Computed values

| compound | case | theory | remark | energy of the final state relative to the neutral site alone and H2 in the gas [eV] |
|---|---|---|---|---|
| interfacial O vacancy in the GeO2/Ge(001) model 2 | 1.5 Å into the Ge from interface 1, total charge 0, reaction: Ge-Ge + H2 → Ge-H + H-Ge | RPBE | one path at one site in one model; the products have a lower arrangement; not checked against measurements | 1.62 |